Q: What does PBEsol give for Mn2AlGaGe2 (#74)?
A: The MnGaGe–MnAlGe mixing energy (P4/nmm endmembers as reference) is 0.121 meV per atom, the ν (Hill average) is 0.293, the longitudinal sound velocity vl (polycrystalline) is 5.763 km/s, the transverse sound velocity vt of the polycrystalline aggregate is 3.118 km/s and the Debye temperature from elastic constants is 425.9 K.